NbV3CN3 [P3m1] / HSE06 hybrid DFT (remark: doubtful: the average over energy may be far from the value at the Fermi level itself, and can even change the other way) / electronic density of states near the Fermi level (within about 0.2 eV): 0.260 states/eV per atom